Calculated properties

Ga15P5Se11 (space group No. 8) by r2SCAN+rVV10 → formation energy -0.6 eV per atom
CsZnPbSb (space group I4/mmm) by r2SCAN+rVV10 → largest atomic moment 0.15 μB, magnetisation 0.00 T, size of the spin polarisation at Fermi level 0.00 %, lead of parallel spins over the best other order -17.9 meV per magnetic atom